## Ta3NbC4 (Fmm2)
DFT-HSE06 results
E$_{form}$: -0.25 eV atom⁻¹

## intermetallic Sn$_3$PtNi$_{12}$ (P4/mmm, no. 123)
DFT-r2SCAN results
remark: doubtful: it includes the strain energy of another functional's geometry
E$_{form}$: -0.10 eV atom⁻¹